DFT results

## Mg2Ir2Ge3 (C2/m)
DFT (r2SCAN) results
L* (CIELAB colour): 72
CIELAB a* (+ red, − green): 2
b* coordinate in CIELAB colour space: 2
chroma (C*ab): 3

## Ra₂CrNbO₆ (Fm-3m)
r2SCAN+U results
zz component of the Nb electric-field-gradient tensor in its principal axis system: -0.038 ×10²¹ V/m²
η of the EFG at Nb: 0.00
Nb quadrupolar coupling constant CQ (absolute value): 0.297 MHz
position of the highest-frequency peak in the niobium NQR spectrum: 0.050 MHz
zz component of the O electric-field-gradient tensor in its principal axis system: 4.93 ×10²¹ V/m²
η of the EFG at O: 0.01

## CePmS₃ (Pnma)
DFT (r2SCAN) results
atomic volume: 23.9 Å^3/atom

## AcRhH₆ (R-3m)
DFT (r2SCAN) results
zz component of the Ac electric-field-gradient tensor in its principal axis system: 13.6 ×10²¹ V/m²
η of the EFG at Ac: 0.00
zz component of the Rh electric-field-gradient tensor in its principal axis system: -2.86 ×10²¹ V/m²
η of the EFG at Rh: 0.00
zz component of the H electric-field-gradient tensor in its principal axis system: 1.04 ×10²¹ V/m²
η of the EFG at H: 0.33

## SrAs₂P (C2/m)
DFT (r2SCAN) results
As 4s orbital occupancy per atom: 1.7
normalized first moment of the occupied As 4s projected density of states about EF: -11.28 eV
As 4p orbital occupancy per atom: 3.8
normalized first moment of the occupied As 4p projected density of states about EF: -3.49 eV
P 3p orbital occupancy per atom: 3.4
normalized first moment of the occupied P 3p projected density of states about EF: -4.89 eV

## BaLaMnN₄ (P2₁/m)
DFT (r2SCAN) results
shortest Mn–N distance: 1.67 Å
shortest La–N distance: 2.49 Å
shortest Ba–N distance: 2.76 Å

## Ba₂SrAu₆ (P6/mmm)
DFT (r2SCAN) results
Ba 5d projected DOS at the Fermi level (states/eV per Ba atom): 0.36
Sr 4d projected DOS at the Fermi level (states/eV per Sr atom): 0.30
Au 5d projected DOS at the Fermi level (states/eV per Au atom): 0.042

## Bi2B8O15 (P-1)
DFT (r2SCAN) results
24 component of the elastic stiffness tensor in Voigt notation: 2.4 GPa
25 component of the elastic stiffness tensor in Voigt notation: 2.8 GPa
26 component of the elastic stiffness tensor in Voigt notation: 38.4 GPa
34 component of the elastic stiffness tensor in Voigt notation: 6.9 GPa
35 component of the elastic stiffness tensor in Voigt notation: -15.2 GPa
36 component of the elastic stiffness tensor in Voigt notation: 0.4 GPa

## LaFe₁₀Si₂ (Immm)
DFT (r2SCAN) results
mean La Bader volume: 19.1 Å³
mean Fe Bader volume: 12.4 Å³
mean Si Bader volume: 15.8 Å³

## FrCuVF₆ (Imma)
r2SCAN+U results
hole effective mass along the b axis: 2.9 mₑ
effective hole mass along the crystallographic c axis: 12 mₑ
m*h,a: 28 mₑ

## Rb₃CuS₂ (R-3c)
hybrid DFT (HSE06) results
calculated VBM–CBM gap: 3.12 eV

## TlScIn₂Cl₆ (R-3)
DFT (r2SCAN) results
band gap Eg neglecting spin-orbit coupling (r2SCAN): 3.10 eV